Crystal	Symmetry	Theory	Magnetic anisotropy field [T]
Y2VCo16	R3m	r2SCAN + spin-orbit coupling	1.2
Co5Ni	Amm2	r2SCAN + spin-orbit coupling	1.0
AlCrF5	Immm	r2SCAN + spin-orbit coupling	1.0
NiPd2Pt2	R-3m	r2SCAN + spin-orbit coupling	17
YFeNi4	Cmmm	r2SCAN + spin-orbit coupling	1.4
ThCo9Si2	I4_1/amd	r2SCAN + spin-orbit coupling	1.7
RhPd2Pt2	C2/m	r2SCAN + spin-orbit coupling	18